Computed values

Crystal; Symmetry; Case; Method; Remark; Result
LaSc2Al3; No. 123; -; DFT-LDA; doubtful: it includes the strain energy of another functional's geometry; formation energy -0.41 eV/atom
Zr6FeGa2; No. 189; Ge on the Ga site, 1 of 6 replaced; DFT (PBEsol); -; substitution energy -0.72 eV
B2PAs(110) slab; No. 122; 6.6 Å slab; HSE06 hybrid DFT; -; electron affinity 4.73 eV
CaHfZrIr2; No. 119; -; HSE06 hybrid DFT; doubtful: it includes the strain energy of another functional's geometry; energy of mixing from CaHf2Ir2 and CaZr2Ir2 in the I4/mmm structure 1.337 meV/atom
Hf2SnGeO8; Pm; Ta substituting for Sn, 1 in 4; DFT (PBEsol); doubtful: the moment doesn't fit the electron count, so bands are partly filled on this k-mesh; "net spin moment of the cell 0.509 μB; largest spin moment on one atom 0.090 μB"
CoCuAl2(110) slab; No. 225; 10.2 Å slab; r²SCAN+rVV10; -; work function 4.83 eV
CuAg3Cd2Ge2Te8; No. 5; -; r2SCAN meta-GGA; -; volume 31.1 Å³/atom
BaMgBi2; No. 129; -; MACE-MPA-0 (machine-learned potential); without LO-TO splitting; highest zone-center phonon frequency 238 cm-1
Mo2STeSe2; No. 6; -; r²SCAN+rVV10; -; calculated band gap 0.00 eV
Co8In; No. 139; -; DFT (PBEsol); -; net magnetic moment 1.30 μB/atom
Ca2PtLi; No. 8; -; PET-OMat-S (machine-learned potential); -; volume 27.7 Å³/atom
ZnAl3(010) slab; No. 12; 8.4 Å slab; r2SCAN meta-GGA; -; surface energy 0.99 J/m2
TaSnPtS6; -; 2D slab; rev-vdW-DF2; -; density of states within about 0.4 eV of the Fermi level 0.305 states/eV per atom
Sr3In2P4(001) slab; No. 58; 6.4 Å slab; HSE06 hybrid DFT; -; calculated smallest direct gap 0.612 eV
Mn2AuC; No. 166; -; HSE06 hybrid DFT; -; "density of states within about 0.4 eV of the Fermi level 0.269 states/eV per atom; spin polarisation near the Fermi level 6.30 %; largest spin moment on one atom 3.555 μB"
Ga2NP; -; (110) film, about 9 Å thick (on the ordered crystal's own axes); DFT-LDA; -; electron affinity 4.22 eV
VPd2Ag; P4/mmm; (110) surface, 7.8 Å film; r2SCAN meta-GGA; -; surface energy 1.63 J/m2
MgYAl4(100) slab; No. 71; 11.2 Å slab; MS-B86bl; doubtful: it includes the strain energy of another functional's geometry; surface energy 1.08 J/m2
Hf2Zr2WC5; R3m; Nb substituting for Hf (site 2 of 2), 1 in 6; optB88-vdW; doubtful: the cells may differ in a second way, such as a distortion that only some of them made, so their differences needn't come from the stated change; density of states within about 0.4 eV of the Fermi level 0.194 states/eV per atom
LaZn2Al2; No. 139; Ge on the Al site, 1 of 10 replaced; DFT (PBEsol); -; substitution energy -0.07 eV
SrMgPd2; No. 166; -; DFT (PBEsol); -; calculated band gap 0.00 eV
Mg4PdAl; -; slab cut parallel to the (100) plane, film thickness ~10 Å; rev-vdW-DF2; doubtful; density of states within about 0.2 eV of the Fermi level 0.451 states/eV per atom
lithium tetraselenophosphate; No. 121; -; HSE06 hybrid DFT; -; "lattice constant a 5.898 Å; lattice constant c 10.56 Å; density 3.325 g/cm³; mean distance to the nearest neighbour 2.342 Å; mean distance from Li to its 4 nearest neighbours 2.569 Å"
orthorhombic lanthanum cuprate; -; Ga on the Cu site, 1 of 4 replaced; PET-OMat-S (machine-learned potential); -; substitution energy -2.07 eV
NbZn2Ga; No. 123; neutral vacancy on the Nb sublattice, 32-atom cell, chemical potentials of the pure elements; r²SCAN+SOC; -; formation energy 1.64 eV
Zr2Nb2BiSb; No. 63; -; r2SCAN meta-GGA; -; formation energy -0.45 eV/atom
La5Ag4Cu(110) slab; No. 123; 10.4 Å slab; DFT (PBEsol); -; work function 2.85 eV
Nb3Ru4Al; P4/mmm; (110) surface, 6.5 Å film; HISS; -; density of states within about 0.2 eV of the Fermi level 0.520 states/eV per atom
TiSn3NbS10; No. 156; neutral S-on-Sn antisite defect (site 1 of 3), 45-atom cell, chemical potentials of the pure elements; rVV10; -; formation energy 2.38 eV
TaMo3; No. 71; -; r2SCAN meta-GGA; -; elastic Debye temperature 398.8 K
Mn2Fe4CoPd5; Pmm2; -; PET-OMat-S (machine-learned potential); not the ground state; volume 13.8 Å³/atom
Zr2TaWC4; No. 10; neutral vacancy on the C sublattice (next to 1 Ta, 2 W and 3 Zr), 32-atom cell, chemical potentials of the pure elements; r²SCAN+SOC; doubtful: it includes the strain energy of another functional's geometry; formation energy 0.39 eV